{"compound": "titanium disilicide (TiSi₂)", "space_group": "#70", "system": "Sb_Si center", "method": "optB86b-vdW on r2SCAN geometries", "remark": "not checked against measurements", "defect formation energy of dissolved Sb, chemical potentials fixed by bulk Sb and bulk Si [eV]": 1.06}